DFT results

## YSc7N8 (Fm-3m), neutral N vacancy (next to 5 Sc and 1 Y), 32-atom cell
DFT (r2SCAN) results
mean outward shift of the defect site's first shell of neighbours: 0.067 Å
largest shift of a host atom: 0.075 Å

## AsGaInN (Cm), neutral gallium on the indium site (GaIn) (next to 1 As and 3 N), 32-atom cell
DFT (r2SCAN) results
mean outward shift of the defect site's first shell of neighbours: -0.153 Å
largest shift of a host atom: 0.189 Å

## CPdTa2 (R-3m), neutral carbon vacancy (VC), 28-atom cell
DFT (r2SCAN) results
mean outward shift of the defect site's first shell of neighbours: -0.025 Å
largest shift of a host atom: 0.040 Å

## C2OTi3 (C2/m), neutral titanium vacancy (VTi) (site 2 of 2), 36-atom cell
DFT (r2SCAN) results
mean outward shift of the defect site's first shell of neighbours: 0.084 Å
largest shift of a host atom: 0.125 Å